{"formula": "Ni2Au", "sg": "P-3m1", "case": "lattice parameters set to Rh2Au values", "xc": "r2SCAN", "density of states within about 0.2 eV of the Fermi level [states/eV per atom]": 1.000, "mean Fermi velocity [10⁵ m/s]": 3.366, "spin polarisation near the Fermi level [%]": -70.32, "shear modulus (Hill average) [GPa]": 27.40, "Young's modulus (Hill average) [GPa]": 73.24, "elastic constant C11 [GPa]": 161.6}
{"formula": "Co2Ni2IrAl5", "sg": "P2/m", "xc": "SevenNet-l3i5 (machine-learned potential)", "bulk modulus [GPa]": 184}
{"formula": "AgAu7CuSn2", "sg": "Cm", "case": "-2.25% [100] uniaxial strain, lateral dimensions fixed", "xc": "HSE06", "density of states within about 0.4 eV of the Fermi level [states/eV per atom]": 0.263, "energy relative to the unstrained cell [meV/atom]": 4.290, "uniaxial stress, positive in tension [GPa]": -3.401}
{"formula": "CoPt3Al2", "sg": "P4mm", "xc": "PBEsol", "volume [Å³ per atom]": 13.6}
{"formula": "ordered Ba0.5Sr0.5O", "sg": "P4/mmm", "xc": "rigid-ion Morse (force field)", "volume [Å³ per atom]": 19.0}
{"formula": "SnGe2STe2", "sg": "P-3m1", "case": "at 2 GPa", "xc": "PBEsol", "remark": "doubtful", "density of states within about 0.2 eV of the Fermi level [states/eV per atom]": 0.050}
{"formula": "Mg2Ni3Si Laves phase", "xc": "MS-PBEl", "formation energy [eV per atom]": -0.44}
{"formula": "ordered Cd0.5Zn0.5Se", "sg": "P3m1", "xc": "PBEsol+D3(BJ)", "remark": "without LO-TO splitting", "highest zone-center phonon [cm⁻¹]": 222}
{"formula": "B2S2O9", "sg": "C2", "xc": "PBEsol+D3(BJ)", "computed band gap [eV]": 7.65}
{"formula": "MnFeHfSn2", "sg": "I-4m2", "xc": "PBEsol", "density [g/cm³]": 9.624, "mean distance to the nearest neighbour [Å]": 2.668, "lattice constant a [Å]": 3.833, "lattice constant c [Å]": 12.37, "mean distance from the Sn site to its 5 nearest neighbours [Å]": 2.609}
{"formula": "HgCu5", "sg": "P-62m", "xc": "BLYP", "elastic constant C33 [GPa]": 211.6, "elastic constant C44 [GPa]": 31.15, "Poisson's ratio (Hill average)": 0.385, "longitudinal speed of sound in a polycrystal [km/s]": 4.090, "transverse speed of sound in a polycrystal [km/s]": 1.770, "elastic Debye temperature [K]": 247.8}
{"formula": "Hf2TiNi4Ge4", "sg": "Immm", "case": "+1.6% uniaxial strain along [010]", "xc": "PBEsol", "density of states within about 0.4 eV of the Fermi level [states/eV per atom]": 0.459, "energy relative to the unstrained cell [meV/atom]": 2.155, "uniaxial stress, positive in tension [GPa]": 3.149}